First-principles data

According to LAK on r2SCAN geometries, an O atom (bonded to 2 In and 2 Ga; 3.64 Å from the defect) at an O vacancy holding one H (charge +1; as H on metal; the missing O was bonded to 1 In and 2 Zn; nearest metals Zn at 1.5 Å, Zn at 1.6 Å, In at 2.5 Å, Ga at 2.9 Å and Zn at 3.4 Å) in amorphous InGaZnO4 of low density (5.53 g/cm³) (remark: such values missed their lab check; a learned potential made the glass) has a ¹⁷O NMR quadrupolar coupling parameter C_Q of 1.49 MHz. According to r2SCAN, an O atom (bonded to 1 In and 2 Zn; 2.98 Å from the defect) at interstitial H (charge -1; as a hydroxyl; nearest metals Zn at 2.5 Å, Zn at 2.5 Å, Zn at 2.5 Å, Zn at 2.6 Å and Zn at 3.1 Å) in amorphous phase of In-Ga-Zn-O with 1:1:4 cation stoichiometry (remark: such values missed their lab check; a learned potential made the glass; metals trap two of the electrons, and in HSE06 such forms are almost never as stable as charge +1; the sign means little, as η is near 1) has a ¹⁷O NMR quadrupolar coupling parameter C_Q of 3.23 MHz and a η (EFG) of 0.91. At the r2SCAN level, an O atom (bonded to 4 In; 3.51 Å from the defect) at interstitial H (charge -1; as a hydroxyl; nearest metals In at 2.6 Å, Ga at 2.6 Å, In at 2.8 Å, In at 2.8 Å and In at 3.1 Å) in a-In-Ga-O (cation ratio In:Ga = 3:1) (remark: such values missed their lab check; a learned potential made the glass; it may ionize in a larger cell; metals trap two of the electrons, and in HSE06 such forms are almost never as stable as charge +1; includes a lasting rearrangement of the glass) shows a ¹⁷O NMR quadrupolar coupling parameter C_Q of 1.84 MHz and a η (EFG) of 0.78. At the LAK on r2SCAN geometries level, an O atom (bonded to 1 Ga and 2 Zn; 3.76 Å from the defect) at interstitial H (charge +1; as a hydroxyl; nearest metals Zn at 2.4 Å, In at 2.4 Å, Zn at 2.6 Å, Ga at 2.7 Å and Zn at 2.9 Å) in amorphous phase of In-Ga-Zn-O with 2:2:1 cation stoichiometry (remark: such values missed their lab check; a learned potential made the glass) shows a ¹⁷O NMR quadrupolar coupling parameter C_Q of 2.87 MHz. According to HSE06 on r2SCAN geometries, an O atom (bonded to 1 In and 3 Zn; 3.14 Å from the defect) at interstitial H (charge -1; as H on metal; nearest metals Zn at 1.7 Å, Zn at 1.8 Å, In at 2.8 Å, Zn at 2.9 Å and Zn at 3.1 Å) in a-In-Zn-O (cation ratio In:Zn = 1:1) (remark: such values missed their lab check; a learned potential made the glass; usually not the lowest form at this charge) has a ¹⁷O NMR quadrupolar coupling parameter C_Q of 1.73 MHz. At the r2SCAN level, an O atom (bonded to 1 In and 4 Zn; to 1 In and 3 Zn without the defect; 3.11 Å from the defect) at interstitial H (charge -1; as a hydroxyl; nearest metals Zn at 2.2 Å, In at 2.5 Å, In at 2.7 Å, Ga at 3.3 Å and Ga at 3.3 Å) in amorphous In-Ga-Zn oxide (In:Ga:Zn = 3:1:2) (remark: such values missed their lab check; a learned potential made the glass; the structure isn't a minimum in HSE06; it may ionize in a larger cell; metals trap two of the electrons, and in HSE06 such forms are almost never as stable as charge +1; includes a lasting rearrangement of the glass) shows a ¹⁷O NMR quadrupolar coupling parameter C_Q of 0.88 MHz and a η (EFG) of 0.14. At the r2SCAN level, an O atom (bonded to 2 Ga and 1 Zn; 3.48 Å from the defect) at interstitial H (charge -1; as a hydroxyl; nearest metals Ga at 2.4 Å, Zn at 2.5 Å, Zn at 2.5 Å, Ga at 2.8 Å and In at 3.0 Å) in amorphous phase of In-Ga-Zn-O with 1:4:1 cation stoichiometry (remark: such values missed their lab check; a learned potential made the glass; it may ionize in a larger cell; metals trap two of the electrons, and in HSE06 such forms are almost never as stable as charge +1) shows a ¹⁷O NMR quadrupolar coupling parameter C_Q of 5.04 MHz and a η (EFG) of 0.71. According to HSE06 on r2SCAN geometries, an O atom (bonded to 1 In and 2 Ga; 2.59 Å from the defect) at interstitial H (charge -1; as a hydroxyl; nearest metals Ga at 2.4 Å, Ga at 2.5 Å, Ga at 2.5 Å, Ga at 2.7 Å and In at 3.3 Å) in amorphous phase of In-Ga-Zn-O with 1:3:2 cation stoichiometry (remark: such values missed their lab check; a learned potential made the glass; it may ionize in a larger cell; metals trap two of the electrons, and in HSE06 such forms are almost never as stable as charge +1) has a ¹⁷O NMR quadrupolar coupling parameter C_Q of 5.42 MHz. According to LAK on r2SCAN geometries, an O atom (bonded to 3 In and 1 Zn; to 2 In and 1 Zn without the defect; 3.63 Å from the defect) at interstitial H (charge -1; as a hydroxyl; nearest metals In at 2.7 Å, In at 2.8 Å, In at 2.9 Å, Ga at 2.9 Å and Ga at 2.9 Å) in amorphous In-Ga-Zn oxide (In:Ga:Zn = 2:1:1) (remark: such values missed their lab check; a learned potential made the glass; metals trap two of the electrons, and in HSE06 such forms are almost never as stable as charge +1; includes a lasting rearrangement of the glass; the sign means little, as η is near 1) has a ¹⁷O NMR quadrupolar coupling parameter C_Q of 2.83 MHz. At the r2SCAN level, an O atom (bonded to 2 Ga at 1.76 to 1.80 Å) in amorphous Ga2O3 (defect-free, quenched sample 3) (remark: such values missed their lab check; a learned potential made the glass) shows a ¹⁷O NMR quadrupolar coupling parameter C_Q of -5.66 MHz and a η (EFG) of 0.63. At the r2SCAN level, an O atom (bonded to 3 In; 3.07 Å from the defect) at an O vacancy (charge 0; the missing O was bonded to 3 In and 1 Zn; nearest metals Zn at 1.9 Å, In at 2.0 Å, In at 2.1 Å, In at 2.3 Å and In at 3.7 Å) in amorphous In-Ga-Zn oxide (In:Ga:Zn = 4:1:1) (remark: such values missed their lab check; a learned potential made the glass; it may ionize in a larger cell; the sign means little, as η is near 1) shows a ¹⁷O NMR quadrupolar coupling parameter C_Q of 2.35 MHz and a η (EFG) of 0.92. At the r2SCAN level, an O atom (bonded to 2 In, 1 Ga and 1 Zn at 1.89 to 2.32 Å) in amorphous phase of In-Ga-Zn-O with 1:2:1 cation stoichiometry (sample 4, generated by quenching, no defect introduced) (remark: such values missed their lab check; a learned potential made the glass) shows a ¹⁷O NMR quadrupolar coupling parameter C_Q of -3.84 MHz and a η (EFG) of 0.53.